Computed values

cubic ordered Mg₀.₂₅Cd₀.₇₅O in P-43m / MACE-MPA-0+D3(BJ) (machine-learned potential) / energy of mixing ΔE_mix (reference states: CdO and MgO, both in space group F-43m): -1.476 meV atom⁻¹